Calculations on La-site Zn in hexagonal lanthanum oxide (charge -2, spin 1/2, about Cs symmetry, nucleus: O with 5 La at 2.38 to 2.90 Å, 3.13 Å from the atom with the most spin, mean of 3 alike) with PBEsol on HSE06 geometries (remark: this charge is never the stable one) yield an isotropic ¹⁷O hyperfine coupling a of -18.7 MHz, an axial ¹⁷O hyperfine coupling b (A∥ = a + 2b) of -3.50 MHz, a quadrupole coupling eQVzz/h of ¹⁷O of 1.28 MHz and a net spin on the atom (in its Voronoi cell) of 0.042 electrons.

With r2SCAN on HSE06 geometries, we obtain for the Ga-Ta pair (Ga_Zr–Ta_Zr) in baddeleyite (zirconia) (charge -1, spin 1/2, about C1 symmetry, nucleus: O with 1 Ta at 2.03 Å and 2 Zr at 2.09 to 2.12 Å, 2.03 Å from the atom with the most spin) (remark: in a test radical the isotropic part was over 25% off the all-electron value) an isotropic ¹⁷O hyperfine coupling a of 0.47 MHz and an axial ¹⁷O hyperfine coupling b (A∥ = a + 2b) of -3.85 MHz.

Calculations on the F-Hf pair (F_O–Hf_Al) in α-alumina (R-3c) (charge +1, spin 1/2, about C1 symmetry, nucleus: O with 3 Al at 1.81 to 1.96 Å and 1 Hf at 2.12 Å, 2.12 Å from the atom with the most spin) with PBEsol on HSE06 geometries yield an isotropic ¹⁷O hyperfine coupling a of -27.1 MHz, an axial ¹⁷O hyperfine coupling b (A∥ = a + 2b) of -7.93 MHz, a quadrupole coupling eQVzz/h of ¹⁷O of 2.21 MHz and a net spin on the atom (in its Voronoi cell) of 0.074 electrons.

With r2SCAN on HSE06 geometries, we obtain for Hf-site vanadium in monoclinic hafnium oxide (charge -2, spin 3/2, about C1 symmetry, nucleus: O with 2 Hf at 1.99 to 2.01 Å and 1 V at 2.09 Å, 2.09 Å from the atom with the most spin) (remark: in a test radical the isotropic part was over 25% off the all-electron value) an isotropic ¹⁷O hyperfine coupling a of 0.10 MHz and an axial ¹⁷O hyperfine coupling b (A∥ = a + 2b) of 0.47 MHz.

With HSE06, we obtain for the N-vacancy pair (N_O–V_Y) in cubic yttrium oxide (charge 0, spin 1, on the Y site with 6 O at a mean 2.28 Å, about C1 symmetry, nucleus: O with 1 N at 1.26 Å and 2 Y at 2.61 to 2.63 Å, 1.26 Å from the atom with the most spin) an isotropic ¹⁷O hyperfine coupling a of -26.9 MHz, an axial ¹⁷O hyperfine coupling b (A∥ = a + 2b) of 24.7 MHz, a quadrupole coupling eQVzz/h of ¹⁷O of -8.11 MHz, a field-gradient asymmetry η of 0.23, a net spin on the atom (in its Voronoi cell) of 0.546 electrons and a net s spin on the atom (in its PAW sphere) of 0.009 electrons.

With r2SCAN on HSE06 geometries, we obtain for the Al-vacancy pair (Al_Si–V_O) in zircon-type hafnium silicate (charge 0, spin 1/2, about Cs symmetry, nucleus: O with 1 Al at 1.72 Å and 2 Hf at 2.11 to 2.13 Å, 1.72 Å from the atom with the most spin) (remark: in a test radical the isotropic part was over 25% off the all-electron value) an isotropic ¹⁷O hyperfine coupling a of -38.0 MHz and an axial ¹⁷O hyperfine coupling b (A∥ = a + 2b) of -8.46 MHz.

With PBEsol on HSE06 geometries, we obtain for the N-N pair (N_O–N_O) in ordered Hf0.5Zr0.5O2 (Pc) (polar orthorhombic phase, Hf and Zr in alternate (001) planes, charge +3, spin 1/2, on the O site with 2 Hf and 1 Zr at a mean 2.11 Å and the O site with 2 Hf and 2 Zr at a mean 2.19 Å, about C1 symmetry, nucleus: O with 2 Zr at 2.14 to 2.31 Å and 2 Hf at 2.19 Å, 4.39 Å from the atom with the most spin) an isotropic ¹⁷O hyperfine coupling a of -3.07 MHz, an axial ¹⁷O hyperfine coupling b (A∥ = a + 2b) of -1.43 MHz, a quadrupole coupling eQVzz/h of ¹⁷O of -0.69 MHz and a net spin on the atom (in its Voronoi cell) of 0.009 electrons.

Calculations on Ge-site Ni in tetragonal germanium dioxide (charge -2, spin 1, about D2h symmetry, nucleus: O with 2 Ge at 1.80 Å and 1 Ni at 2.00 Å, 2.0 Å from the atom with the most spin, mean of 2 alike) with PBEsol on HSE06 geometries yield an isotropic ¹⁷O hyperfine coupling a of -45.9 MHz, an axial ¹⁷O hyperfine coupling b (A∥ = a + 2b) of -3.77 MHz, a quadrupole coupling eQVzz/h of ¹⁷O of 7.48 MHz and a net spin on the atom (in its Voronoi cell) of 0.043 electrons.

With PBEsol on HSE06 geometries, we obtain for the Ge-Sn pair (Ge_Si–Sn_Si) in α-quartz silica (charge -1, spin 1/2, about C1 symmetry, nucleus: O with 1 Si at 1.61 Å and 1 Ge at 1.75 Å, 3.33 Å from the atom with the most spin) (remark: a lower, rearranged state exists) an isotropic ¹⁷O hyperfine coupling a of -39.1 MHz, an axial ¹⁷O hyperfine coupling b (A∥ = a + 2b) of -1.82 MHz, a quadrupole coupling eQVzz/h of ¹⁷O of -6.18 MHz and a net spin on the atom (in its Voronoi cell) of 0.035 electrons.

Calculations on the S-S pair (S_O–S_O) in zinc oxide (ZnO) (charge +1, spin 1/2, about Cs symmetry, nucleus: O with 4 Zn at 1.93 to 1.99 Å, 3.36 Å from the atom with the most spin, mean of 2 alike) with DD-PBE0 on HSE06 geometries (remark: this charge is never the stable one) yield an isotropic ¹⁷O hyperfine coupling a of -8.42 MHz, an axial ¹⁷O hyperfine coupling b (A∥ = a + 2b) of -6.71 MHz, a quadrupole coupling eQVzz/h of ¹⁷O of -0.62 MHz and a net spin on the atom (in its Voronoi cell) of 0.040 electrons.

Calculations on the Ga-vacancy pair (Ga_Mg–V_O) in magnesium oxide (MgO) (charge 0, spin 1/2, about C4v symmetry, nucleus: O with 5 Mg at 2.09 to 2.10 Å and 1 Ga at 2.34 Å, 2.34 Å from the atom with the most spin) with DD-PBE0 on HSE06 geometries yield an isotropic ¹⁷O hyperfine coupling a of -63.2 MHz, an axial ¹⁷O hyperfine coupling b (A∥ = a + 2b) of -6.54 MHz, a quadrupole coupling eQVzz/h of ¹⁷O of -0.96 MHz and a net spin on the atom (in its Voronoi cell) of 0.046 electrons.

Calculations on the Be-S pair (Be_Ga–S_O) in beta-gallium oxide (charge 0, spin 1/2, on the Ga site with 4 O at a mean 1.84 Å and the O site with 3 Ga at a mean 1.91 Å, about Cs symmetry, nucleus: O with 4 Ga at 1.87 to 2.09 Å, 2.99 Å from the atom with the most spin, mean of 2 alike) with HSE06 (remark: this charge is never the stable one) yield an isotropic ¹⁷O hyperfine coupling a of -3.03 MHz, an axial ¹⁷O hyperfine coupling b (A∥ = a + 2b) of -2.99 MHz, a quadrupole coupling eQVzz/h of ¹⁷O of -2.60 MHz, a field-gradient asymmetry η of 0.16, a net spin on the atom (in its Voronoi cell) of 0.017 electrons and a net p spin on the atom (in its PAW sphere) of 0.013 electrons.